{"compound": "HfTiAs2Br2", "space_group": "Pm", "system": "sheet, 1 layer", "method": "PBE+D3(BJ)", "energy of formation [eV per atom]": -0.78}